Compound  System  Method  Remark  Estimated residual outward kinetic energy of HfF3 after escape, for a recoil energy of 30.52 eV [eV]
reconstructed bare monoclinic HfO2(001) with 2.8 nm⁻² of O sites then each taken by 2 F  recoil ejection of HfF3 from the surface, HfF3 kicked as a unit along the outward surface normal, shared ligands included, bound by 4 Hf-O and 3 F-Hf bonds, Hf 1.60 Å below the topmost atom, 1.06 nm² supercell, T = 0 K  r2SCAN molecular dynamics  not checked against measurements  1.63